DFT results

When a single Ru adatom on Cu(111) with Zr in a quarter of its top layer is calculated with transition-state theory on RPBE with r2SCAN+rVV10's prefactor (remark: not checked against measurements; the adatom is metastable, as it's lower once it enters or rearranges the surface; the added element's arrangement is assumed; the prefactor is assumed, and may be tenfold off), the single-path rate of place exchange between adatom and surface atom at 25 °C is 30000 s⁻¹, the single-path rate of place exchange between adatom and surface atom at 100 °C is 1.1e+06 s⁻¹, the single-path rate of place exchange between adatom and surface atom at 250 °C is 7e+07 s⁻¹ and the single-path rate of place exchange between adatom and surface atom at 400 °C is 6.9e+08 s⁻¹. When an isolated Mo adatom on Ta(110) whose top layer contains Zn at a fraction of 1/4 is calculated with transition-state theory on PBEsol with r2SCAN+rVV10's prefactor (remark: not checked against measurements; the added element's arrangement is assumed; the prefactor is assumed, and may be tenfold off), the single-path rate of place exchange between adatom and surface atom at 25 °C is 7.4e-05 s⁻¹, the single-path rate of place exchange between adatom and surface atom at 100 °C is 0.19 s⁻¹, the single-path rate of place exchange between adatom and surface atom at 250 °C is 1500 s⁻¹ and the single-path rate of place exchange between adatom and surface atom at 400 °C is 210000 s⁻¹. When Rh/Mo(100) (single adatom) is calculated with transition-state theory on r2SCAN+rVV10 with PBEsol's prefactor (remark: this method missed its lab check on barriers; probably depends on the cell's size; the slab's magnetism may be an artefact; the prefactor is assumed, and may be tenfold off), the single-path rate of place exchange between adatom and surface atom at 25 °C is 3.1e-07 s⁻¹, the single-path rate of place exchange between adatom and surface atom at 100 °C is 0.0019 s⁻¹, the single-path rate of place exchange between adatom and surface atom at 250 °C is 41 s⁻¹ and the single-path rate of place exchange between adatom and surface atom at 400 °C is 10000 s⁻¹. We ran transition-state theory on RPBE with r2SCAN+rVV10's prefactor on a single Cu adatom on W(110) with Pd in a quarter of its top layer (remark: not checked against measurements; the added element's arrangement is assumed; the prefactor is assumed, and may be tenfold off) and found that its single-path rate of place exchange between adatom and surface atom at 25 °C is 12000 s⁻¹, its single-path rate of place exchange between adatom and surface atom at 100 °C is 540000 s⁻¹, its single-path rate of place exchange between adatom and surface atom at 250 °C is 4e+07 s⁻¹ and its single-path rate of place exchange between adatom and surface atom at 400 °C is 4.4e+08 s⁻¹.